Calculated properties

compound; system; functional; remark; ΔE_overall (maximum of later-state minus earlier-state energy, incl. desorption) [eV]
SiO2(101) surface in the α-cristobalite phase with a silanol number of 4.9 OH/nm² (single silanols); etch step (*NH)Si(CH3)3 + HF(g) + H2O(g) → *NH2 + H2O(g) + SiF(CH3)3(g) (HF breaking the last Si-N back bond, with H2O as the proton's relay), cell area 1.63 nm²; HSE06-D3(BJ)//r²SCAN+rVV10 with a CCSD(T) cluster correction; "r2SCAN+rVV10 missed its lab check on barriers; a better way to the gas may need less"; 1.18